Calculated properties

the gas-phase reaction CrBr → Cr + Br by r²SCAN-D4//PBE0-D3(BJ) → bond strength as the dissociation enthalpy at T = 298 K 318.7 kJ/mol
aqueous oxidation of the Si-Si bond of SiH(OSiH3)2-SiH3 (a cluster model of silicon's native oxide) by HO2⁻, extra explicit H2O: 3, etchant: 1 mol/L, reaction type: multistep oxidation by LC-ωPBE-D3(BJ)/SMD//B3LYP-D4 (remark: this method missed its lab check; no saddle was found, so a constrained structure stands in for it; in ωB97M-V/SMD it lies below a neighboring minimum, so is no barrier from that side) → Gibbs free energy change at 25 °C from the separated reactants to transition state 1 (Si-O bond-forming step) 19.7 kJ/mol